an O vacancy holding one H in amorphous In-Ga-Zn oxide (In:Ga:Zn = 3:1:2) by DD-PBE0 (remark: a learned potential made the glass; not checked against measurements; leaves out levels buried in the valence band; some of its traps are shallow in r2SCAN, and may ionise in a larger cell) => standard deviation across sites of the occupied Kohn–Sham defect state energy, in the -1 charge state 0.40 eV
the second transition state in the aqueous cleavage of the Sn-O bond of Sn(CH3)(OH)2-OSn(OH)2CH3 (a cluster model of a tin-oxo resist) by H2SO4, 3 further explicit waters, etchant at 1 mol/L, its parts already together, a path on which the metal first binds the new group; at this point: Sn-O breaks by ωB97M-V/SMD//B3LYP-D4 => Wiberg bond order (WBO) of the tin–oxygen bond to the leaving group 0.07, q_IAO(central Sn) 1.85 e, IAO partial charge of the leaving oxygen atom -0.89 e
O vacancy near the interface of SiO2 on Si0.75Ge0.25(001) at the in-plane lattice constant of Si, 2-coordinated site (all Si) in amorphous SiO2, 2.1 Å away from interface 2 by hybrid DFT (HSE06) (remark: one site in one model) => spin-only total magnetic moment of the supercell, charge state +1 1 μ_B, minimum silicon–silicon separation across the vacancy in the +1 charge state 5.16 Å, maximum on-site spin moment from Hirshfeld partitioning, on Si, charge state +1 0.69 μ_B
a-SiO2 functionalized with OH at 4.1 groups/nm², Cl atom (in Cl2Si; bonded to Si; one of 2 alike) of reacted SiCl2 (inserted into a surface Si-O bond), adsorption density 0.69 nm⁻² by HSE06 ΔSCF on r2SCAN+rVV10 geometries (remark: not checked against measurements; one small patch, and a learned potential made the glass; the surface is metastable, as it has a lower form; other products may be lower) => Cl 2p3/2 CLS vs. Si-bonded Cl in gas-phase SiCl2 -0.58 eV
ordered Si0.5Ge0.5 (space group #216), Si PKA, PKA bonded to 4 Ge, 144-atom supercell, T = 0 K, recoil about 3° off [110] and 38° from the direction to a bonded neighbor, impact parameter 0.2 Å with the Si atom 3.9 Å ahead by r2SCAN molecular dynamics => maximum kinetic energy of any atom other than the PKA at a recoil energy of 18.8 eV 3.0 eV, maximum kinetic energy of any atom other than the PKA at a recoil energy of 20.6 eV 3.8 eV
decomposition SiClF3* → SiF3* + Cl* over Ni-terminated δ-Ni2Si(100), indexed with b < a < c by RPBE//rev-vdW-DF2 => transition-state energy relative to the gas-phase reactant 0.63 eV
the aqueous cleavage of the Si-O bond of Si(OH)3-OHf(OH)3 (a cluster model of a silicate of Hf) by water (helped by H3PO4), 3 further explicit waters, etchant at 1 mol/L, associative path by r2SCAN-D4/SMD//B3LYP-D4 (remark: this method missed its lab check; includes the metal's uptake of water; the metal may hold too few waters; forms with a further bridge, which can be much lower, were left out) => free energy of the pre-reaction complex with respect to the isolated reactants at 25 °C -81.2 kJ mol⁻¹, Gibbs free energy difference ΔG at 25 °C of transition state 1 (Si-O formation accompanied by H transfer) with respect to the sum of the isolated reactants -0.4 kJ mol⁻¹, relative Gibbs energy of intermediate 1 (adduct, 25 °C, separated reactants = 0) -10.2 kJ mol⁻¹, TS2 free energy referenced to the free reactants (H-transfer step, T = 25 °C) -6.6 kJ mol⁻¹, G(INT2, adduct) − G(separated reactants) at 25 °C 2.9 kJ mol⁻¹, Gibbs free energy of the product complex relative to the separated reactants at 25 °C -73.6 kJ mol⁻¹
adsorbed Cu cluster of size n = 4 on Si(111) whose top Si atoms each carry one H, unreacted adsorbed state by rev-vdW-DF2 (remark: the same calculation in r2SCAN+rVV10 missed its lab check; rests on an intact structure that is metastable against reacting with the surface) => energy of the heaped or upright form less the flat-lying form 0.23 eV
gas-phase reaction PdCp(allyl) → PdCp + allyl by ωB97M-V//PBE0-D3(BJ) (remark: not checked against measurements; unsure, as CCSD(T) disagrees; a structure keeps a stray imaginary mode) => bond strength as the dissociation enthalpy at T = 298 K 279.3 kJ mol⁻¹, Gibbs free energy of reaction at 298 K and 1 bar 221 kJ mol⁻¹, Gibbs free energy of reaction at 500 K and 1 bar 181 kJ mol⁻¹, Gibbs free energy of reaction at 700 K and 1 bar 140 kJ mol⁻¹
Al-terminated Al3Ta(110) slab with one H atom substituted for Al in its uppermost atomic plane, H sits at the side of the vacancy, whose formation is included by RPBE on rescaled rev-vdW-DF2 geometries (remark: the same calculation in rev-vdW-DF2 missed its lab check on pure metals) => substitution energy (H taken from gaseous ½ H2, Al returned to solid Al) 1.04 eV, solute segregation energy (zero at the corresponding site 5.3 Å deep, negative where this site is more stable) -1.32 eV
the reaction CH3N(CH3)CH2C(CH2)O* + O* → CH3N(CH3)CHC(CH2)O* + OH* on Cu(111) by harmonic transition-state theory on rev-vdW-DF2 (remark: this method missed its lab check on barriers) => log10 k_fwd (s⁻¹ per site, unit coverages) at 200 °C 7.2, log10 k_fwd (s⁻¹ per site, unit coverages) at 300 °C 8.3, log10 k_fwd (s⁻¹ per site, unit coverages) at 400 °C 9.0, log10(k_rev/s⁻¹) at 300 °C, per site at unit coverages 5.2
Zr (space group #194), He interstitial at the (0001) I2 stacking fault by DFT (r2SCAN) => d_min(He–X) at the minimum-energy site in the fault, X = any neighbouring atom 2.188 Å, He nearest-neighbour distance far from the fault plane 2.031 Å, relaxation volume far from the fault 7.5 Å^3
CoSi2 (space group #225), substrate-free layer, 1.24 nm thick, parallel to the (100) plane, 9 atomic layers, Si-terminated on both sides, ordered F adlayer of 7.1 atoms/nm² on the top surface, T = 300 K, transport along [001] by DFT (r2SCAN) (remark: not checked against measurements) => ballistic electrical conductance per unit width with a rigid -0.2 eV shift of the Fermi level 12.6 G₀/nm, ballistic electrical conductance per unit width with a rigid -0.1 eV shift of the Fermi level 12.3 G₀/nm, ballistic electrical conductance per unit width with a rigid +0.1 eV shift of the Fermi level 12.0 G₀/nm, ballistic electrical conductance per unit width with a rigid +0.2 eV shift of the Fermi level 11.0 G₀/nm
the reaction SiH3OC(CH3)(CHC(CH3)(O))* → acac* + SiH3* on Sc/Si-terminated ScSi(010) (axes c < a < b), acac: acetylacetonate by harmonic transition-state theory on r2SCAN+rVV10//rev-vdW-DF2 (remark: the same calculation in rev-vdW-DF2 missed its lab check on barriers; the program warned about an electronic state; it probably has a faster way to split) => log10(k_rev/s⁻¹) at 300 °C, per site at unit coverages 5.1, log10 of the reactive sticking coefficient at 300 °C 0.0
O interstitial in 3:1:1 (In:Ga:Zn) amorphous In-Ga-Zn oxide, site relaxing to a peroxide at q = 0, d(O–Ga) = 2.08 Å and d(O–In) = 2.11 Å on the first O, d(O–In) = 2.18, 2.24, 2.43 Å on the second, EF = E_CBM, μ_O = ½E(O2) by DFT (r2SCAN) (remark: a learned potential made the glass; not checked against measurements, and a related check on crystals missed; a single hole may be bound too weakly; one site in one model; a lower form of another sort isn't counted) => formation energy of the defect in the -1 charge state 0.21 eV
aqueous [Ca(C2H4O7P2)(H2O)4]²⁻ ion, distorted pentagonal bipyramidal, singlet, ligand bound by 3 phosphoryl O, protonated at alcohol O; ligand, in any protonation state: 1-hydroxyethane-1,1-diphosphonate by ωB97M-V/SMD//B3LYP-D4 with no outer waters => lowest Wiberg bond order from Ca to the ligand's phosphoryl O 0.04, highest Wiberg bond order from Ca to the ligand's phosphoryl O 0.08, lowest Ca–O(H2O) WBI 0.05, largest Ca–O(water) Wiberg bond index 0.06